Computed values

formula	space group	theory	average Tl-site bond length (2 nearest neighbors) [Å]
Ba2Ir2Al7Tl	P2/m	r²SCAN	2.670